DFT results

DFT-PBEsol gives VW₂Si₃Ge₃ (#8) an average nearest-neighbor distance around Si (CN = 10) of 2.647 Å and an average nearest-neighbor distance around Ge (CN = 10) of 2.654 Å.